First-principles data

We ran optB88-vdW//rev-vdW-DF2 on iodine loss from Al(CH3CH(CH2)CH3)3I* to give Al(CH3CH(CH2)CH3)3* and I* on aluminum-terminated θ-CuAl2(001) (remark: this method puts whole depositions too far uphill) and found that its reaction energy relative to isolated adsorbed species, without coadsorbate interactions is 0.04 eV.
We ran DFT (LDA) on polar orthorhombic (Pca21) Hf0.5Zr0.5O2 with Ca on 3.12% of the cation sites, compensating vacancies on 1.56% of the O sites and uncompensated vacancies on 1.56% of the O sites (stress-free, one quasi-random Zr16Hf15CaO62 cell, uniform polarization reversal through the tetragonal structure) (remark: the same calculation in r2SCAN+rVV10 missed its lab check; real films switch at far lower fields) and found that its Ec,int from the path's maximum slope, forward direction is 8.0 MV/cm and its intrinsic Ec from the steepest slope of the path (backward) is 8.5 MV/cm.
When HfCl4 adsorbed on a full inhibitor layer of acetylacetone (enol) (bound by Hacac → C5H7O2* + ½ H2; 2.5 per nm²) on Ru(0001) (clean surface) (lateral cell area 1.57 nm², under 10 Pa of gas) is calculated with transition-state theory on rev-vdW-DF2//r2SCAN+rVV10 (remark: not checked against measurements; with estimated vibrations), the log10 θeq of the intact molecule at 250 °C, neglecting reactions is -4.5.
We ran r2SCAN + T-matrix and Boltzmann transport on an indium substitutional on aluminum in sapphire (Al2O3) (charge state -2, off-center In, free-carrier scattering neglected, defect concentration 1×10²⁰ cm⁻³) (remark: this method missed its lab check on dopants that give free carriers) and found that its avg. phonon-defect scattering rate (ΔM only, f = 2 THz) is 1.0 ns⁻¹, its avg. phonon-defect scattering rate (ΔM only, f = 3 THz) is 8.7 ns⁻¹, its avg. phonon-defect scattering rate (ΔM only, f = 4 THz) is 75 ns⁻¹, its avg. phonon-defect scattering rate (ΔM only, f = 6 THz) is 160 ns⁻¹, its avg. phonon-defect scattering rate (ΔM only, f = 8 THz) is 79 ns⁻¹ and its avg. phonon-defect scattering rate (ΔM only, f = 12 THz) is 42 ns⁻¹.